Crystal, Case, Method, Remark, "Segregation energy to the free surface from an interstitial site in bulk molybdenum, solute left where cleavage leaves it (negative if bound) [eV]"
B impurity at the Σ9 (114)[1-10] symmetric tilt grain boundary in body-centered cubic Mo, one segregated atom for every 0.84 nm² of boundary, r2SCAN meta-GGA, not checked against measurements, -2.97